[r2SCAN+rVV10] RuCp2 adsorbed on α-cristobalite SiO2(101) with 2.4 OSiMe3 and 2.4 OH per nm², coverage 0.61 × 10¹⁴ cm⁻², molecular state (remark: one of several forms of this termination): shortest nonbonded distance from adsorbate Ru to surface H = 3.15 Å